First-principles data

1. YTh2MnC3 (space group P4/mmm), (101) surface: r²SCAN γ_surf 1.4 J/m^2
2. As4CdGeIn2 (space group I-4), (001) face: r²SCAN+rVV10 γ_surf 0.9 J/m^2
3. AsCdK2Na2Sb (space group R3m), (10-11) face: r²SCAN γ_surf 0.2 J/m^2
4. Be2MgP2 (space group P-3m1), (01-11) face: r²SCAN γ_surf 0.6 J/m^2
5. AsBi (space group C2/m), (100) face: r²SCAN+rVV10 γ_surf 0.3 J/m^2
6. half-Heusler LiInGe (space group F-43m), (110) surface: r²SCAN γ_surf 0.7 J/m^2
7. H7LaMg2 (space group P41212), (102) face: r²SCAN γ_surf 0.6 J/m^2
8. ordered FrNdMg0.5Cd0.5Po3 (space group Amm2), (100) face: r²SCAN+rVV10 γ_surf 0.5 J/m^2
9. Cr3Ni3C (space group Fd-3m), (110) surface: r²SCAN γ_surf 2.4 J/m^2
10. Co2LiMgMn4S8 (space group P-42m), (001) face: r²SCAN γ_surf 0.9 J/m^2
11. Al2Ca3O12Si3 (space group Ia-3d), (110) face, another cut of the same face: r²SCAN (remark: may be polar) γ_surf 2.3 J/m^2
12. CsFeO2 (space group Ima2), (110) face: r²SCAN+U (remark: may be polar) γ_surf 0.8 J/m^2
13. CsF13Zr3 (space group P63mc), (10-11) face: r²SCAN+rVV10 γ_surf 0.4 J/m^2
14. Mn5SiO12 (space group Cmmm), (110) surface: r²SCAN+U γ_surf 1.4 J/m^2
15. BBe5NO5 (space group P3m1), (10-10) face: r²SCAN (remark: may be polar) γ_surf 1.8 J/m^2
16. Ca2Ge2MnO12Sr2Ti (space group P1), (101) face: r²SCAN γ_surf 1.3 J/m^2
17. FeGa2MoRu3Sc (space group Cmme), (112) face: GGA-PBEsol γ_surf 2.4 J/m^2
18. B4MnMo2 (space group Immm), (001) face: r²SCAN γ_surf 2.4 J/m^2
19. CCs4I3N (space group R3m), (21-31) face: r²SCAN γ_surf 0.1 J/m^2
20. Fe2Nb (space group Fd-3m), (111) face: r²SCAN+rVV10 γ_surf 3.0 J/m^2
21. Sc2S3 (space group C2/m), (10-1) surface: r²SCAN+rVV10 γ_surf 0.7 J/m^2
22. Ga2O3 (space group Immm), (011) face: r²SCAN γ_surf 0.9 J/m^2
23. BeCo4Fe2Ni (space group P4/mmm), (112) face: r²SCAN γ_surf 2.5 J/m^2
24. MnO (space group P63/mmc), (10-14) face: r²SCAN+U γ_surf 1.1 J/m^2
25. As3LaLi6 (space group P63mc), (0001) face: r²SCAN (remark: may be polar) γ_surf 0.5 J/m^2
26. KTe3V3 (space group P-1), (012) face: r²SCAN+rVV10 γ_surf 0.3 J/m^2
27. MnNb2 (space group P42/mnm), (001) face: r²SCAN γ_surf 2.4 J/m^2
28. CoMoN2 (space group P63/mmc), (10-10) face, spin-unpolarized: GGA-PBEsol γ_surf 2.3 J/m^2
29. CuLi3Te2 (space group P-4m2), (201) face: r²SCAN+rVV10 γ_surf 0.4 J/m^2
30. CuSiTi (space group Pnma), (101) face: r²SCAN γ_surf 2.1 J/m^2
31. Co5P3Sr (space group Cmcm), (130) face: r²SCAN γ_surf 1.6 J/m^2
32. Hf3O8Si (space group I-42m), (105) face: r²SCAN γ_surf 1.7 J/m^2